DFT-LDA run on Sr4MoWCr2O12 (I4/mmm) (remark: not the ground state; doubtful: the cell and its end members may not have kept one structure) finished: formation energy referenced to the P4/mmm phases of Sr2MoCrO6 and Sr2WCrO6 = -3.284 meV/atom